DFT (r2SCAN) predicts that BaLaBi(100) surface (space group I4/mmm, no. 139) (7.4 Å film) has a specific surface energy of 0.62 J/m2.

DFT (r2SCAN) gives Tl2PtCl5Br (space group I4mm, no. 107) a conduction-band effective mass of 0.62 m_e.

DFT (PBEsol) predicts that As substituting for S (next to 1 Mo and 2 W) in a sheet of WMoS2Te2 (1 in 12) (remark: doubtful) has an ionization potential (IP) of 4.40 eV.

hybrid DFT (HSE06) predicts that a neutral Se-on-Mn antisite (7-fold site) in MnSe (space group R-3m) (24-atom cell, Se-rich) (remark: not the ground state; doubtful: it includes the strain energy of another functional's geometry) has an energy of formation of 3.13 eV.

DFT (r2SCAN) predicts that Ca2PtO4 (space group Pbam, no. 55) (remark: doubtful) has a hole effective mass (harmonic mean over directions) of 2.080 m_e.

DFT (r2SCAN) predicts that TlSe-type InGaTe2(100) surface (16.5 Å film) has a computed VBM–CBM gap of 0.34 eV.

DFT (PBEsol) gives a neutral sulfur antisite on the bromine site in a sheet of ZrS2Br2 (30-atom cell) a computed largest energy gap near the Fermi level of 1.167 eV and a computed E_LUMO − E_HOMO of 0.256 eV.

DFT (r2SCAN) gives Zr3TaC2 (space group P-3m1, no. 164) a volume per atom of 16.3 Å^3/atom.